First-principles data

When a C atom (in C12H29HfO4; bonded to 3 H and C; one of 8 alike) of reacted Hf(OiPr)4 (turned into C12H29HfO4 (with H from the slab, on O)) on hydroxylated α-cristobalite SiO$_{2}$(101) (single silanols, 4.9 OH/nm²) (adsorption density 0.61 nm⁻²) is calculated with r2SCAN+rVV10 (remark: other products may be lower), the bond length C-H is 1.09 Å, the bond length C-C is 1.52 Å and the height above the adsorbate-free surface's top heavy atom is 3.4 Å.
When a C atom (bonded to 2 H, C and Ru; one of 2 alike) of intact adsorbed tricarbonyl(2,3-dimethylbutadiene)ruthenium on bare W(110) slab (adsorption density 0.88 nm⁻²) is calculated with r2SCAN+rVV10 (remark: at best metastable, as a reacted form is lower), the bond length C-H is 1.08 Å, the bond length C-C is 1.42 Å, the bond length C-Ru is 2.22 Å and the height above the adsorbate-free surface's top heavy atom is 3.8 Å.
When a C atom (bonded to H and 2 N) of intact adsorbed imidazole on HfO$_{2}$(-111) (monoclinic, hydroxylated, 2.3 terminal OH nm⁻² + 2.3 bridging OH nm⁻²) (adsorption density 0.76 nm⁻²) is calculated with r2SCAN+rVV10, the bond length C-H is 1.08 Å, the shortest bond length C-N is 1.32 Å, the longest bond length C-N is 1.34 Å and the height above the adsorbate-free surface's top heavy atom is 1.2 Å.
We ran r2SCAN+rVV10 on a C atom (in C4H4S; bonded to H, C and S, and to Rh of the surface) of reacted thiophene (rearranged) on bare Rh(111) slab (adsorption density 1.01 nm⁻²) (remark: other products may be lower) and found that its bond length C-H is 1.09 Å, its bond length C-C is 1.46 Å, its bond length C-S is 1.80 Å, its bond length C-Rh (to the surface) is 2.06 Å and its height above the adsorbate-free surface's top heavy atom is 2.1 Å.